Within DFT (r2SCAN), monoclinic BeCdHg4Zn2Te8 (Cm) is found to have a volumetric mass density of 6.737 g/cm^3, a mean nearest-neighbour (NN) spacing of 2.698 angstrom, a lattice parameter a of 30.53 angstrom, a unit-cell edge length b of 4.465 angstrom, a unit cell dimension c of 7.755 angstrom and an angle β between the conventional lattice vectors a and c of 104.6 degrees. TaAg8 (I4/mmm) was studied in DFT (r2SCAN), where its volumetric mass density equals 11.00 g/cm^3, its mean nearest-neighbour (NN) spacing equals 2.848 angstrom, its lattice parameter a equals 10.46 angstrom, its unit cell dimension c equals 2.881 angstrom and its Ag-site bond length averaged over the 10 nearest neighbours equals 2.860 angstrom. Within DFT (r2SCAN), orthorhombic Li2CdGeSe2Te2 (Fmm2) is found to have a volumetric mass density of 4.587 g/cm^3, a mean nearest-neighbour (NN) spacing of 2.516 angstrom, a lattice parameter a of 8.414 angstrom, a unit-cell edge length b of 8.723 angstrom, a unit cell dimension c of 12.07 angstrom and a Li-site bond length averaged over the 4 nearest neighbours of 2.625 angstrom. Within DFT (r2SCAN), cubic LiLuRhSb (F-43m) is found to have a volumetric mass density of 9.693 g/cm^3, a mean nearest-neighbour (NN) spacing of 2.828 angstrom, a lattice parameter a of 6.531 angstrom and a Lu-site bond length averaged over the 8 nearest neighbours of 2.828 angstrom.